Calculated properties

When Mg5AgIn (P4/mmm, no. 123) is calculated with HSEsol, the D(E) averaged from about 0.2 eV below to about 0.2 eV above EF is 0.278 states/eV per atom. We ran r²SCAN+D3(BJ) on β1-Cu3Al (Fm-3m, no. 225) (+1.5% biaxial strain in (110), no Poisson relaxation) and found that its D(E) averaged from about 0.2 eV below to about 0.2 eV above EF is 0.259 states/eV per atom and its ⟨vF⟩ is 12.20 10⁵ m/s. When Nb5Fe (P4/mmm) is calculated with r²SCAN, the D(E) averaged from about 0.2 eV below to about 0.2 eV above EF is 0.996 states/eV per atom, the spin polarization around the Fermi energy is 8.63 % and the highest spin magnetic moment among all atomic sites is 2.068 μB. We ran r²SCAN on Sc2TlSe (R3m, no. 160) and found that its D(E) averaged from about 0.2 eV below to about 0.2 eV above EF is 0.628 states/eV per atom and its ⟨vF⟩ is 3.527 10⁵ m/s. We ran HSE12s on Sr2PtCoSi2 (P-4m2, no. 115) and found that its D(E) averaged from about 0.2 eV below to about 0.2 eV above EF is 0.263 states/eV per atom. When Mg2HfTiIr2Zn2 (P-4m2) is calculated with LDA (VWN), the D(E) averaged from about 0.2 eV below to about 0.2 eV above EF is 0.665 states/eV per atom. When ZrRuCoGe (F-43m) is calculated with LDA, the D(E) averaged from about 0.2 eV below to about 0.2 eV above EF is 0.712 states/eV per atom, the ⟨vF⟩ is 2.450 10⁵ m/s, the spin polarization around the Fermi energy is 23.55 % and the highest spin magnetic moment among all atomic sites is 0.594 μB. We ran GGA-PBEsol on Pb2RuTaO6 (P4/mmm, no. 123) (+2% (110) biaxial strain) and found that its D(E) averaged from about 0.2 eV below to about 0.2 eV above EF is 0.292 states/eV per atom, its spin polarization around the Fermi energy is -41.66 %, its highest spin magnetic moment among all atomic sites is 0.569 μB, its E_strain is 8.102 meV atom⁻¹ and its mean in-plane normal stress in the tension-positive convention is 5.251 GPa.